Simulation summary

With HSE06, we obtain for a monoclinic CaPSe3(110) slab in P21/c (9.0 Å film) a calculated direct band gap of 0.976 eV. With vdW-DF-C09, we obtain for a nanosheet of hexagonal KPb2C2O6F in P63/mmc (1 layer) a harmonic average of the effective mass of holes over crystal directions of 1.797 m_0. Calculations on the (100) facet of tetragonal Mg6AgAl intermetallic in I4/mmm (4.5 Å film) with HSE06 (remark: doubtful) yield a workfunction of 3.72 eV. With PBEsol, we obtain for the (110) surface of La5Au in P4/mmm (10.5 Å film) a surface energy σ of 0.83 J m-2. Calculations on a rhombohedral yttrium scandate(10-11) slab in R-3 (9.1 Å film) with HSE03+SOC (remark: doubtful: it includes the strain energy of another functional's geometry) yield a surface energy σ of 1.73 J m-2. Calculations on the (10-10) facet of hexagonal titanium palladium silicide (TiPdSi) in P-62m (14.7 Å film) with r2SCAN yield a workfunction of 4.43 eV. Calculations on a neutral Au monovacancy (VAu) (4-fold site) in tetragonal CaAu2GaAl intermetallic in P4/nmm (30-atom cell, from the pure elements) with r2SCAN+D3(BJ) yield a defect formation energy of 1.22 eV. With r2SCAN+rVV10, we obtain for a S atom occupying an O lattice site (SO) (next to 2 Ca and 4 Sr) in orthorhombic strontium calcium oxide (Sr3CaO4) in Cmmm (1 in 16) a calculated widest band gap in the vicinity of the Fermi level of 3.561 eV and a calculated energy gap between occupied and unoccupied states of 3.561 eV. With PBEsol, we obtain for the (001) surface of FeCo3Ge in Cmcm (7.9 Å film) a workfunction of 4.87 eV. With LDA, we obtain for the (11-20) facet of rhombohedral CaMgAu2 intermetallic in R-3m (9.3 Å film) a mean density of states in a window of roughly ±0.2 eV centred on EF of 0.431 states/eV per atom. Calculations on triclinic CuAg3Hg2Si2S8 in P1 with r2SCAN yield an effective mass of electrons of 0.20 m_0. With HSE12s, we obtain for the (001) surface of Au6Ag5Cu in Immm (12.1 Å film) a workfunction of 4.45 eV. With HSE06, we obtain for the (10-10) surface of TiPdIn in P-62m (4.4 Å film) a magnetic moment per atom of 0.33 μB/atom. With PBEsol, we obtain for monoclinic aluminum arsenate in P21 an effective mass of electrons of 0.57 m_0. Calculations on MnP-type tungsten phosphide in Pnma with BEEF-vdW (remark: doubtful: it includes the strain energy of another functional's geometry) yield a formation energy per atom of -0.33 eV per atom. Calculations on the (001) surface of Cu4MnSe4 in I-42m (5.6 Å film) with BLYP yield a workfunction of 4.15 eV. With r2SCAN, we obtain for cubic Pt12Sn3Pb intermetallic in Im-3m a calculated bandgap energy of 0.00 eV. With r2SCAN, we obtain for a neutral Co monovacancy (VCo) in orthorhombic CoPdNi6 intermetallic in Cmmm (32-atom cell) a mean density of states in a window of roughly ±0.4 eV centred on EF of 1.067 states/eV per atom, a spin polarization ratio near the Fermi energy of -73.54 %, a net spin magnetic moment per cell of 24.33 Bohr magnetons and a maximum atom-resolved spin moment of 2.011 Bohr magnetons. With HSE06, we obtain for the (100) facet of orthorhombic magnesium nickel oxide (MgNiO3) in Pnma (7.7 Å film) (remark: doubtful: this k-mesh is coarse for a metal) an ionization energy of 7.28 eV. With SCAN+rVV10, we obtain for the (110) facet of tetragonal MgSc3Pd2 intermetallic in P4/mmm (11.9 Å film) a workfunction of 3.76 eV. With r2SCAN+rVV10, we obtain for a neutral Sc monovacancy (VSc) in tetragonal Sc4PS4 in I4/m (36-atom cell, from the pure elements) a defect formation energy of 3.85 eV. With HSE06@PBE, we obtain for orthorhombic calcium zinc cadmium nitride (Ca4ZnCdN4) in Cmmm a calculated bandgap energy of 1.38 eV. With WC, we obtain for the (11-20) surface of Sr2TeBr2 in P-3m1 (9.5 Å film) a CBM depth below vacuum of 2.29 eV. With PBEsol, we obtain for tetragonal W5Ge4Si6 in I4mm a bulk modulus of 215 GPa.